{"compound": "gaseous SbCl3(thf)", "system": "name: trichloro(tetrahydrofuran)antimony", "method": "ωB97X-D3(BJ)", "Sb partial atomic charge (Hirshfeld) [e]": 0.47, "lowest net atomic charge on Cl from Hirshfeld population analysis [e]": -0.22, "Hirshfeld charge of the most positive chlorine atom [e]": -0.17, "net Hirshfeld charge of the tetrahydrofuran ligand [e]": 0.09}